Within PBEsol, YAuMg (P$\bar{6}$2m, hexagonal) is found to have a ΔH$_f$ of -0.44 eV per atom.
layered Cs$_3$Sb$_2$I$_9$ was studied in PET-OMat-S (machine-learned potential), where its ΔH$_f$ equals -1.04 eV per atom.